DFT results

When Pd6SiSb2 in P-62m is calculated with PBEsol, the DOS near EF (about ±0.2 eV) is 0.373 states/eV per atom, the Hill-averaged shear modulus GH is 36.44 GPa, the VRH Young's modulus is 101.5 GPa, the stiffness matrix element C11 is 226.7 GPa, the stiffness matrix element C12 is 145.3 GPa and the stiffness matrix element C13 is 136.7 GPa.
When the Cu6Al (0001) surface in R-3m (film thickness 14.3 Å) is calculated with WC, the DOS near EF (about ±0.2 eV) is 0.336 states/eV per atom.
We ran r2SCAN on the Ag2Al (0 1 0) surface in P2_1/m (film thickness 6.0 Å) and found that its DOS near EF (about ±0.2 eV) is 0.286 states/eV per atom.
When Ca2YAu3 in Cmmm is calculated with r²SCAN+SOC, the DOS near EF (about ±0.2 eV) is 0.526 states/eV per atom.
When the YbZnSn (10-10) surface in P6_3mc (film thickness 15.9 Å) is calculated with r2SCAN (remark: doubtful), the DOS near EF (about ±0.2 eV) is 2.760 states/eV per atom.
We ran HSE12 on Mn2Bi3 in R-3c and found that its DOS near EF (about ±0.2 eV) is 0.446 states/eV per atom, its spin polarization near the Fermi level is -11.08 % and its largest local magnetic moment (spin contribution) is 4.320 μ_B.
When USiS in P4/nmm is calculated with LDA, the DOS near EF (about ±0.2 eV) is 1.649 states/eV per atom, the spin polarization near the Fermi level is 56.12 % and the largest local magnetic moment (spin contribution) is 1.296 μ_B.
When the TaNb2W3 (1 1 0) surface in P4/mmm (film thickness 4.5 Å) is calculated with r²SCAN+SOC, the DOS near EF (about ±0.2 eV) is 1.182 states/eV per atom.
We ran HSE06 on the (10-10) surface of Au2Cu3InSn6 in P-3m1 (3.7 Å film) (remark: doubtful) and found that its DOS near EF (about ±0.2 eV) is 0.349 states/eV per atom.
We ran PBEsol on the Hf3N (11-20) surface in R-3c (film thickness 11.0 Å) and found that its DOS near EF (about ±0.2 eV) is 0.794 states/eV per atom.
When a film, in (001) orientation, of MoCo2 (~8 Å slab cut parallel to {0001} of the hexagonal parent structure, with Ru occupying the outermost Co sites) is calculated with vdW-DF2, the DOS near EF (about ±0.2 eV) is 1.071 states/eV per atom.
We ran r2SCAN on the CaNiGa2 (0 0 1) surface in Cmcm (film thickness 13.8 Å) and found that its DOS near EF (about ±0.2 eV) is 0.516 states/eV per atom.
When the Nb2PdSi2 (1 0 1) surface in P4/mbm (film thickness 12.7 Å) is calculated with r2SCAN, the DOS near EF (about ±0.2 eV) is 0.574 states/eV per atom.
When hafnium mononitride in P6_3/mmc is calculated with r²SCAN+SOC, the DOS near EF (about ±0.2 eV) is 0.118 states/eV per atom.
We ran r2SCAN on the Cu5Sn (1 0 0) surface in Cmmm (film thickness 3.8 Å) and found that its DOS near EF (about ±0.2 eV) is 0.308 states/eV per atom.
We ran WC on a film, in (001) orientation, of Mg4Y3Cu2 (thickness ≈ 8 Å, indices referred to the ordered cell, La substituted for the outermost Y) (remark: doubtful) and found that its DOS near EF (about ±0.2 eV) is 0.688 states/eV per atom.
When the (10-10) surface of GdNiAl in P-62m (17.7 Å film) is calculated with PBEsol, the DOS near EF (about ±0.2 eV) is 0.850 states/eV per atom, the spin polarization near the Fermi level is 2.23 % and the largest local magnetic moment (spin contribution) is 7.037 μ_B.
When a nanosheet of TaSnPt2Se8 in Pm (1L nanosheet) is calculated with optPBE-vdW, the DOS near EF (about ±0.2 eV) is 0.292 states/eV per atom.
We ran r2SCAN on the NbFe2In (1 1 0) surface in Fm-3m (film thickness 6.4 Å) and found that its DOS near EF (about ±0.2 eV) is 0.945 states/eV per atom, its spin polarization near the Fermi level is -21.83 % and its largest local magnetic moment (spin contribution) is 2.937 μ_B.
We ran r2SCAN on ZrIrCoZn in F-43m and found that its DOS near EF (about ±0.2 eV) is 0.233 states/eV per atom and its mean Fermi speed is 3.319 10⁵ m/s.
We ran r2SCAN on a film, in (0001) orientation, of TaRu3 (≈9-Å-thick layer) and found that its DOS near EF (about ±0.2 eV) is 0.843 states/eV per atom.
We ran r2SCAN on the (001) surface of HfNb2Mo8 in C2/m (20.6 Å film) and found that its DOS near EF (about ±0.2 eV) is 0.674 states/eV per atom.
We ran r2SCAN on the Ru3Pt5 (1 1 0) surface in P4/mmm (film thickness 7.7 Å) (remark: doubtful) and found that its DOS near EF (about ±0.2 eV) is 1.320 states/eV per atom.
We ran PBEsol on the BaAu2InSn (1 0 0) surface in I-4m2 (film thickness 6.9 Å) (remark: doubtful) and found that its DOS near EF (about ±0.2 eV) is 0.645 states/eV per atom.
We ran HSE06 on the (11-20) surface of VWTaC3 in P3m1 (6.1 Å film) and found that its DOS near EF (about ±0.2 eV) is 0.285 states/eV per atom.
When the (110) surface of PdSn in Pnma (9.9 Å film) is calculated with rev-vdW-DF2 (remark: doubtful), the DOS near EF (about ±0.2 eV) is 0.363 states/eV per atom.
When Pt4Sn in Imma is calculated with PBEsol, the DOS near EF (about ±0.2 eV) is 0.661 states/eV per atom.
When the Rh2Sn3 (11-20) surface in P6_3/mmc (film thickness 6.3 Å) is calculated with HSE12s, the DOS near EF (about ±0.2 eV) is 0.491 states/eV per atom.
When the Sc5IrPt4 (1 1 0) surface in P4/mmm (film thickness 9.3 Å) is calculated with r2SCAN, the DOS near EF (about ±0.2 eV) is 0.432 states/eV per atom.
When Mg8Bi in I4/mmm is calculated with HSEsol+SOC, the DOS near EF (about ±0.2 eV) is 0.358 states/eV per atom.
When the Y6GaAs2 (10-10) surface in P-62m (film thickness 20.3 Å) is calculated with HISS, the DOS near EF (about ±0.2 eV) is 0.645 states/eV per atom.
We ran AM05 on the ZrTa3Ga2 (1 1 0) surface in Fmm2 (film thickness 4.5 Å) and found that its DOS near EF (about ±0.2 eV) is 0.783 states/eV per atom.